a shorted capacitor of polar (Pca21) Hf0.5Zr0.5O2 (001) between W(110) electrodes (8 cation planes thick, ordered alloy, bcc W strained to fit the film, abrupt single-domain model, polarization counted from cubic fluorite, with Mo in place of the metal of the electrode's first plane at its top interface, polarized toward the top interface) was studied in RPBE on r2SCAN+rVV10 geometries (remark: not checked against measurements), where its shift of the top interface's electron barrier from the unmodified interface's equals -0.38 eV.
Within LDA on r2SCAN+rVV10 geometries, an MFM capacitor at V = 0 (film: Pca21 Hf0.5Zr0.5O2 (001), both electrodes: Mo (110)) (8 cation planes thick, ordered alloy, bcc Mo strained to fit the film, abrupt single-domain model, polarization relative to cubic fluorite, W replacing the metal in the top electrode's first plane, P pointing toward the top interface) (remark: not checked against measurements) is found to have a shift of the top interface's electron barrier from the unmodified interface's of 0.47 eV.
Within r2SCAN+rVV10, a wurtzite Al0.67Sc0.33N(0001) capacitor with short-circuited Pt(111) electrodes (8 cation planes, zigzag-chain ordering, coherently strained fcc Pt, abrupt single-domain, Ru-substituted first electrode plane at the top interface, P toward the top interface) (remark: not checked against measurements) is found to have a shift of the top interface's electron barrier from the unmodified interface's of -0.37 eV.
Within LDA on r2SCAN+rVV10 geometries, (001)-oriented polar orthorhombic Hf0.5Zr0.5O2 (space group Pca2_1) between short-circuited titanium-terminated TiN(111) electrodes (8 cation planes thick, ordered alloy, rock-salt TiN strained to the film, abrupt single-domain model, polarization relative to cubic fluorite, Nb in place of the metal of the electrode's first plane at the top interface, polarized toward the top interface) (remark: not checked against measurements; the reference film became distorted at an interface) is found to have a shift of the top interface's electron barrier from the unmodified interface's of 1.25 eV.